First-principles data

1. TaNbC(11-20) slab [P3m1, no. 156], 7.8 Å film: GGA-PBE average DOS within approximately ±0.2 eV of the Fermi level 0.643 states/eV per atom